- D022 NbPd3 (space group I4/mmm), (110) in-plane biaxial strain of -1.5%, no out-of-plane cell relaxation: WC density of states within about 0.2 eV of the Fermi energy 0.465 states/eV per atom, mean Fermi velocity ⟨vF⟩ 4.600 10⁵ m/s
- RbY2AgS4 (space group P-6m2): PET-OMAD-S (machine-learned potential) formation energy per atom -1.6 eV per atom
- zinc blende cadmium(II) oxide, under 3 GPa pressure: TPSSh calculated bandgap 0.5 eV; vs lab value: CdO (Fm-3m) at ambient pressure: optical gap = 2.2 eV
- TiPdNiSi (space group F-43m): DFT-r2SCAN calculated bandgap 0.0 eV
- In2Y6Ga3Si (space group I4mm): DFT-HSE06 calculated bandgap 0.0 eV
- LiAgCu (space group Imm2), in the unit cell of AuAgCu: DFT-r2SCAN (remark: doubtful) mean Fermi velocity ⟨vF⟩ 9.391 10⁵ m/s
- ZrAuCu4 (space group F-43m), -1.6% biaxial strain in the (111) plane: r2SCAN+SOC volume per atom 14 Å^3/atom
- YIrP2 (space group I-4m2): DFT-r2SCAN density of states within about 0.2 eV of the Fermi energy 0.444 states/eV per atom, mean Fermi velocity ⟨vF⟩ 4.747 10⁵ m/s
- Ta3Co3Rh2 (space group Amm2): TM calculated bandgap 0.0 eV
- BaMnFeP2 (space group I-4m2): DFT-HSE06 (remark: doubtful: the cells may be in different spin or electronic states, so their differences needn't come from the stated change) volume per atom 21 Å^3/atom
- AgNa2YCl6 (space group R3): DFT-PBEsol bulk modulus K 29 GPa
- ScZr2N3 (space group Immm): DFT-PBEsol longitudinal sound velocity vl (polycrystalline) 8.651 km/s, polycrystalline shear wave velocity 5.178 km/s, Debye characteristic temperature from elastic data 754.4 K
- Ba4Zr3PbO12 (space group Im-3m): rMGGAC (remark: doubtful) harmonic mean of the directional hole effective masses 1.283 mₑ
- MgYTeSe (space group Cm): DFT-r2SCAN volume per atom 25 Å^3/atom
- wurtz-kesterite CZSiS, -1.5% equibiaxial strain in (001): DFT-HSE06 calculated bandgap 3.1 eV; vs lab value: unstrained Cu2ZnSiS4 (wurtz-stannite, Pmn21): band gap = 3.1 eV (indirect, E parallel to c, extrapolated to 0 K)
- NaCdPTe4 (space group I-4): mBJ calculated Eg^dir 1.615 eV
- chalcopyrite MgSnP2: DFT-r2SCAN (remark: without LO-TO splitting) top zone-centre optical mode 365 1/cm
- ordered KSe0.75S0.25 (space group P3m1): DFT-r2SCAN electron band mass 0.55 mₑ
- lanthanum orthoarsenate (space group I41/a): rMS-RPBEl calculated bandgap 4.3 eV
- V3RuN (space group Pm-3m): DFT-HSE06 calculated bandgap 0.0 eV
- Pd2NiRu5 (space group I4/mmm): DFT-PBEsol (remark: without LO-TO splitting) top zone-centre optical mode 234 1/cm
- ordered In0.25Ga0.75N (space group R3m), applied [1-100]–[11-20] shear of +0.75%: GFN1-xTB (tight binding) (remark: without LO-TO splitting) top zone-centre optical mode 510 1/cm
- selenium(IV) oxide (space group P42/mbc), -1% equibiaxial strain in (001): HSE06+D3(BJ) calculated Eg^dir 5.425 eV, strain energy 0.571 meV atom⁻¹, ⟨σ∥⟩ (tension positive) -0.664 GPa
- BaMgAlSn2 (space group I-4m2), +0.75% shear strain between [001] and [100]: PET-MAD-S 1.6 (machine-learned potential) strain energy 0.079 meV atom⁻¹, shear component of the stress tensor 0.127 GPa